First-principles data

1. sulvanite-type Cu3TaS4: r2SCAN theoretical Kane energy of the transition across the least direct gap 0.00 eV
2. triclinic gadolinium aluminum oxide GdAl22O34 [P-1]: r2SCAN theoretical Kane energy of the transition across the least direct gap 0.00 eV
3. tetragonal ordered Mg0.5Zn0.5S [P-4m2]: r2SCAN theoretical Kane energy of the transition across the least direct gap 10.14 eV
4. orthorhombic zinc indium aluminum oxide ZnInAlO4 [Cmcm]: r2SCAN theoretical Kane energy of the transition across the least direct gap 0.00 eV
5. orthorhombic bismuth manganese aluminum oxide BiMnAlO5 [Pbam], gap: HSE06, wavelength: 589, thickness: 500: r²SCAN+U theoretical Kane energy of the transition across the least direct gap 0.01 eV
6. 4H-ZnS [P63mc], gap: G0W0, wavelength: 589, thickness: 500: r2SCAN theoretical Kane energy of the transition across the least direct gap 7.21 eV
7. beta-LiGaO2, gap: G0W0, wavelength: 589, thickness: 500: r2SCAN theoretical Kane energy of the transition across the least direct gap 2.56 eV
8. monoclinic manganese oxide Mn5O8 [C2/m], gap: HSE06, wavelength: 193, thickness: 500: r²SCAN+U theoretical Kane energy of the transition across the least direct gap 0.22 eV
9. CdP2 [Pna21]: r2SCAN theoretical Kane energy of the transition across the least direct gap 0.09 eV
10. orthorhombic magnesium tin selenide Mg2SnSe4 [Pnma], gap: HSE06, wavelength: 532, thickness: 500: r2SCAN theoretical Kane energy of the transition across the least direct gap 4.40 eV
11. tetragonal copper beryllium gallium selenide CuBe2GaSe4 [I-4]: r2SCAN theoretical Kane energy of the transition across the least direct gap 2.03 eV
12. tetragonal barium silver scandium oxide Ba2AgScO4 [P4/mmm], gap: HSE06, wavelength: 589, thickness: 500: r2SCAN theoretical Kane energy of the transition across the least direct gap 0.12 eV
13. Cs4KLiGa2F12 [R-3m]: r2SCAN theoretical Kane energy of the transition across the least direct gap 0.00 eV
14. garnet-type Ca3Ga2Ge3O12: r2SCAN theoretical Kane energy of the transition across the least direct gap 0.00 eV
15. Rb2HfO3 [Cmcm], gap: HSE06, wavelength: 589, thickness: 500: r2SCAN theoretical Kane energy of the transition across the least direct gap 0.01 eV
16. rhombohedral Sr2SbCl [R-3m]: r2SCAN theoretical Kane energy of the transition across the least direct gap 1.49 eV